Computed values

According to HSE06 on r2SCAN geometries, a struck O lattice atom in magnesium oxide (#225) (184-atom simulation box at 0 K, one trajectory at recoil energy 35.7 eV, 6 bonded Mg neighbours, knock-on along [-0.38 0.53 1] at 33° to the direction towards one of them, Mg atom 1.8 Å forward along the recoil axis and 1.1 Å off it) (remark: not checked against measurements) has a trajectory's peak potential energy above that of the defect-free crystal of 26.84 eV.
At the r2SCAN+rVV10 level, 5-layer WS₂ with AbA BcB AbA BaB AbA stacking (sites labeled bottom to top, uppercase for anions and lowercase for cations) (remark: not checked against measurements) shows a binding energy per pair of adjacent layers of 22.52 meV Å⁻², an electrostatic potential jump from the vacuum below to the vacuum above of 1.1 mV and a perpendicular 2D polarization P_⊥ (positive from bottom to top) of 0.010 pC/m.
According to detailed balance with unit sticking on optB88-vdW//rev-vdW-DF2, AlCpI2 adsorbed on Al/Ni-terminated NiAl(110) (remark: the same calculation in rev-vdW-DF2 missed its lab check on binding energies; some starts fell apart, so it may be short-lived) has a log10 k_des (s⁻¹) at 200 °C of -3.4, a log10 k_des (s⁻¹) at 300 °C of 0.2 and a log10 k_des (s⁻¹) at 400 °C of 2.6.
According to HSE06 on r2SCAN geometries, an O atom (bonded to 4 In; 2.86 Å from the defect) at interstitial H (charge +1; as a hydroxyl; nearest metals Ga at 2.3 Å, In at 2.6 Å, In at 2.8 Å, In at 3.0 Å and In at 3.0 Å) in a-InGaO (In:Ga = 3:1) (remark: such values missed their lab check; a learned potential made the glass) has a ¹⁷O quadrupole coupling C_Q (eQV_zz/h) of 3.63 MHz.
According to harmonic transition-state theory on r2SCAN+rVV10//rev-vdW-DF2, dissociation of adsorbed CH₂CH into adsorbed C₂H₂ and an adsorbed H atom on Si-terminated IrSi(011) (axes b < a < c) (remark: the same calculation in rev-vdW-DF2 missed its lab check on barriers) has a log10 k_fwd (s⁻¹) at 200 °C of 3.5, a log10 k_fwd (s⁻¹) at 300 °C of 5.2, a log10 k_fwd (s⁻¹) at 400 °C of 6.4 and a log10(k_rev/s⁻¹) at 300 °C, per site at unit coverages of 5.1.
At the HSE06 (partly with r2SCAN force constants) + T-matrix and Boltzmann transport level, Se on Si's site in diamond cubic Si (Fd-3m) (charge +1, 1 unpaired electron, no free-carrier scattering) (remark: the same calculation in r2SCAN missed its lab check on dopants that give free carriers; leaves out scattering by the defect's spin or reorientation; from a small supercell, whose images affect the defect strongly) shows a phonon thermal conductivity at room temperature and a defect density of 1 × 10¹⁷ cm⁻³ of 173 W/m·K, a phonon thermal conductivity at room temperature and a defect density of 1 × 10¹⁸ cm⁻³ of 168 W/m·K, a phonon thermal conductivity at room temperature and a defect density of 1 × 10¹⁹ cm⁻³ of 139 W/m·K and a κ_L at room temperature with 1 × 10²⁰ defects/cm³ of 76.4 W/m·K.
According to r2SCAN+rVV10//rev-vdW-DF2, the reaction Ti(CH3CH(CH3)O)(NH)* → Ti(CH3CH(CH3)OH)N* on N/Ti-terminated TiN(100) (remark: the same calculation in rev-vdW-DF2 missed its lab check) has an intrinsic activation energy of the surface step, from the adsorbed reactant of 2.46 eV.
At the rev-vdW-DF2//r2SCAN+rVV10 level, BH₃ on 2×1-reconstructed Si₀.₅Ge₀.₅(100) with both atoms of each dimer capped by one H (associative (non-dissociative) adsorption at 0.82 nm⁻²) (remark: not checked against measurements; one random arrangement of the alloy) shows a ΔE_ads relative to ½ B₂H₆(g) of 0.19 eV.
According to LAK on r2SCAN geometries, a Zn atom (bonded to 4 O at 1.90 to 2.01 Å) in a-InGaZnO (In:Ga:Zn = 1:2:1) (non-defective cell, melt-quench realization 1) (remark: such values missed their lab check; a learned potential made the glass) has a ⁶⁷Zn quadrupole coupling C_Q (eQV_zz/h) of 17.3 MHz.
At the transition-state theory on rev-vdW-DF2//r2SCAN+rVV10 level, the reaction Ru(C6H6)(chd·H)* + H2 → RuH(C6H6)* + chd·H2 on amorphous SiO2 with 4.1 OH per nm², carrying the product of O-H* + Ru(C6H6)(chd) → O-Ru(C6H6)(chd·H)* (10 Pa gas pressure, 1.45 nm² cell) (remark: not checked against measurements; a lower path may exist; one patch of a glass that a learned potential made; the precursor's own reaction is doubtful; the reference surface relaxed to a lower form; the slab has a lower form) shows a log₁₀ of the net reaction rate per surface site (s⁻¹) at 150 °C, side reactions ignored of -9.7, a log₁₀ of the net reaction rate per surface site (s⁻¹) at 250 °C, side reactions ignored of -7.0, a log₁₀ of the net reaction rate per surface site (s⁻¹) at 350 °C, side reactions ignored of -5.1 and a log₁₀ of the net reaction rate per surface site (s⁻¹) at 450 °C, side reactions ignored of -3.7.
At the r2SCAN-D4//ωB97X-D3(BJ) level, the gas-phase dissociative electron attachment e⁻ + SiCl3(OH) → SiCl3 + OH⁻ (remark: not checked against measurements) shows a 0 K thermochemical limit for the reaction of 3.66 eV.
According to PBEsol + Landauer transport, the BCC W(110)/FCC Cu(111) contact with 7 × 10¹⁴ atoms/cm² of interfacial nitrogen (stack order bottom → top, 14:18 coincidence-lattice match, strained by at most 1.3%, twist angle 6° between consecutive crystals' close-packed rows) (remark: the same calculation in r2SCAN missed its lab check on sharp joins of pure metals; an idealized interface; a lower structure may exist) has a specific resistance of 1.59 fΩ m², a mean electron reflectance for upward incidence from the lower W of 56.6 %, an electron reflection coefficient R (mean), top Cu side incidence of 65.6 % and a G/A (Landauer) of 0.3837 ×10¹⁵ S/m².
According to PBE0-D3(BJ)//ωB97X-D3(BJ), the gas-phase dissociative electron attachment e⁻ + CoCp(C2H4) → CoCp⁻ + C2H4 (remark: not checked against measurements; a structure keeps a stray imaginary mode) has a 0 K thermochemical limit for the reaction of 1.09 eV.
According to ωB97M-V//r2SCAN+rVV10, OH on clean monoclinic HfO₂(001) (associative (non-dissociative) adsorption at 0.95 nm⁻²) (remark: not checked against measurements; the surface is metastable, as it has a lower form; a bond of the surface opens) has an adsorption energy E_ads (negative = exothermic) of -2.56 eV.
At the LAK on r2SCAN geometries level, an O atom (bonded to 2 In and 1 Ga; 3.11 Å from the defect) at interstitial H (charge -1; as a hydroxyl; nearest metals In at 2.5 Å, In at 2.7 Å, Zn at 2.7 Å, In at 2.7 Å and In at 2.9 Å) in amorphous InGaZnO4 of low density (5.53 g/cm³) (remark: such values missed their lab check; a learned potential made the glass; metals trap two of the electrons, and in HSE06 such forms are almost never as stable as charge +1; includes a lasting rearrangement of the glass) shows a ¹⁷O quadrupole coupling C_Q (eQV_zz/h) of 4.84 MHz.
According to LAK on r2SCAN geometries, a Zn atom (bonded to 4 O; 3.82 Å from the defect) at an O vacancy (charge +2; the missing O was bonded to 1 In and 3 Zn; nearest metals In at 2.1 Å, Zn at 2.3 Å, Zn at 2.7 Å, Zn at 3.1 Å and Zn at 3.2 Å) in a-InZnO (In:Zn = 1:3) (remark: such values missed their lab check; a learned potential made the glass) has a ⁶⁷Zn quadrupole coupling C_Q (eQV_zz/h) of 16.4 MHz.